Compound, Space group, Functional, Remark, Result
Mg1 Rb1 Te3 Tm1, No. 63, r2SCAN+rVV10, -, effective electron mass in the a direction 0.21 m_e; electron effective mass along c 1.1 m_e; electron effective mass along [010] 1.2 m_e
In1 La1 Mn1 Te3, No. 62, HSE06, -, calculated band gap E_g 1.66 eV
Sc2ZrNi9, P63/mmc, r²SCAN, -, ρλ along the worst axis 15.1 ×10⁻¹⁶ Ω m²; transport spin polarization -6 %
GaSe2, P-1, r2SCAN+rVV10, -, hole effective mass m_h* at 10° from [010] 0.89 m_e; hole eff. mass (11° from a) 1.5 m_e; hole effective mass at 4° from the c* axis 20 m_e
Ag1 Au4 Cu1, No. 12, r²SCAN, -, unscreened Drude plasma energy 7.97 eV; lowest unscreened intraband plasma energy over electric-field directions 7.59 eV; negative of the ratio of the real to the imaginary part of the permittivity at 633 nm 2.5; solar absorptivity of the opaque material 21 %; daylight transmittance of a 10 nm film 51 %; width of the hyperbolic region 0.00 eV
Ge1 Nb3 Si2 Ti3, No. 189, r²SCAN, -, cell volume per atom 16.1 A^3/atom
Gd1 Ni1, No. 63, r²SCAN, -, ε_2^inter(3 eV) 13; ε_2^inter(5 eV) 5.9
Bi2 Br1 Dy1 O4, No. 123, GW (G0W0@r2SCAN), 4f levels left out, calculated band gap E_g 2.74 eV
La6Al2SiS14, P3, HSE06, -, calculated band gap E_g 2.93 eV
Y2Au4Al3, Cmce, r²SCAN, -, heat of formation -0.76 eV per atom
La1 S1 Se1, No. 129, r²SCAN, -, cell volume per atom 24.2 A^3/atom
tetragonal Heusler Rh₂MnSb, -, r²SCAN, -, calculated E_g^SOC 0.00 eV
Ba1 Li1 O3 Y1, No. 63, r2SCAN shifted to the HSE06 gap, -, photon energy at which the direct absorption coefficient reaches 1 μm⁻¹ 4.92 eV; calculated energy difference ΔE (absorption onset minus band gap) 0.38 eV; photon energy at which the direct absorption coefficient reaches 10 μm⁻¹ 6.46 eV; α_dir(589 nm) 0.00 per μm; maximum theoretical PV efficiency for a 0.5-micrometer-thick absorber (direct absorption only) 0.0 %
F6 K2 Ni1 Tl1, No. 148, HSE06, -, calculated minimum direct band gap 2.56 eV; calculated E_g^SOC 1.91 eV
Hf4 Zn1 Zr1, No. 123, r²SCAN, -, ⟨V_Bader⟩(Hf) 21.1 Å3; ⟨V_Bader⟩(Zr) 22.3 Å3; ⟨V_Bader⟩(Zn) 20.0 Å3
antiperovskite MgCo₃C, No. 221, r²SCAN, -, D(E_F) 0.38 per eV per atom
C2 Mn2 Y1, No. 70, r²SCAN, -, bare plasma frequency ω_pl 2.00 eV; √⟨v_F²⟩ 2.22 ×10⁵ m/s; resistivity–mean free path product (ρλ) 29.8 ×10⁻¹⁶ Ω m²; minimum plasma frequency 1.83 eV; largest intraband plasma frequency 2.14 eV; ρλ product along the best axis 27.5 ×10⁻¹⁶ Ω m²
MoFeB2, Amm2, r²SCAN, -, net spin moment 0.59 Bohr magnetons per atom
Pu1 Rb2 Sc1 Se4, No. 10, HSE06, -, calculated minimum direct band gap 1.74 eV
Au2 Mg1 Pd3, No. 189, r²SCAN, -, ρλ along the worst axis 15.5 ×10⁻¹⁶ Ω m²
Ce2 P2 Pd1 Pt1, No. 187, r²SCAN, -, Pd–P nearest-neighbor distance 2.43 Å; Pt–P nearest-neighbor distance 2.43 Å; Ce–P nearest-neighbor distance 3.14 Å
K1 Mo1 O6 Te1, No. 163, r2SCAN shifted to the HSE06 gap, -, "real part of the refractive index at 589 nm with the electric field perpendicular to c 3.31; n (E ∥ c, λ = 589 nm) 1.87"
Ag1 Cu1 O4 V1, No. 62, r2SCAN+U, -, silver electric field gradient (V_zz) 8.21 ×10²¹ V/m²; quadrupole asymmetry parameter for silver 0.35; copper electric field gradient (V_zz) -17.1 ×10²¹ V/m²; quadrupole asymmetry parameter for copper 0.16; abs(C_Q) for Cu 90.8 MHz; highest zero-field quadrupole resonance frequency of the Cu nuclei 45.6 MHz
Na2HgNiF7, Imma, r2SCAN+U, -, Ni–F nearest-neighbor distance 1.81 Å; Hg–F nearest-neighbor distance 2.05 Å; Na–F nearest-neighbor distance 2.23 Å
F5 Mg1 Mn1, No. 14, r2SCAN+U shifted to the HSE06 gap, -, "n (E ∥ c, λ = 589 nm) 1.43; n_b(589 nm) 1.52; refractive index at 589 nm normal to the bc plane 1.52"
Ca1 Cr1 Ni1 P2, No. 119, r²SCAN, -, ε_2^inter(0.5 eV) 27; ε_2^inter(0.75 eV) 24; ε_2^inter(1 eV) 19; ε_2^inter(1.25 eV) 16; ε_2^inter(1.5 eV) 14; ε_2^inter(2 eV) 14
RbBaHgBi, F-43m, r2SCAN+rVV10, -, Ba–Bi nearest-neighbor distance 3.66 Å; Ba–Hg nearest-neighbor distance 3.66 Å; Rb–Hg nearest-neighbor distance 3.66 Å
La2 Zn1, No. 62, r²SCAN, -, absorption cross section per unit volume of a small sphere in water from 400 to 700 nm 16 μm²/μm³; absorption cross section per unit volume of a small sphere in water from 700 to 1350 nm 3.7 μm²/μm³
La2 Ni9 Si1, No. 65, r²SCAN, "metallic, and in good metals electrons carry most of the heat", B/G 2.39; v_l 5.31 km/s; shear-wave speed c_s 2.75 km/s; mean sound velocity v_m 3.08 km/s; Debye temperature 380 K; theoretical minimum κ_L 1.0 W/m·K
Ag1 Cl4 Sb1, No. 15, r2SCAN+rVV10, -, Sb–Cl nearest-neighbor distance 2.43 Å; Ag–Cl nearest-neighbor distance 2.68 Å
Cr2 K1 O4, No. 10, r2SCAN+U, -, average partial charge on potassium by Bader partitioning 0.87 e; average partial charge on chromium by Bader partitioning 1.94 e; average partial charge on oxygen by Bader partitioning -1.19 e
Ni1 O24 P6 Sb3, No. 146, HSE06, -, calculated band gap E_g 2.49 eV